First-principles data

Calculations on La2LuV3O12 [C2/c] (temperature: 300) with Boltzmann equation in the hybrid HSE06 yield a mean lattice thermal conductivity in HSE06 at 300 K of 2.43 W/(m K), a lattice thermal conductivity in its worst direction at 300 K by the Boltzmann equation in HSE06 of 1.99 W/(m K), a ratio of the best direction's lattice thermal conductivity to the worst's at 300 K by the Boltzmann equation in HSE06 of 1.48, a mean width of the phonons, as a share of their frequency, in HSE06 at 300 K of 2.4 % and a share of the lattice thermal conductivity that is tunnelling between modes at 300 K by the Boltzmann equation in HSE06 of 24.00 %.

With HSE06, we obtain for Ag2Ga2Te3Se [C2] a calculated least direct gap of 1.26 eV.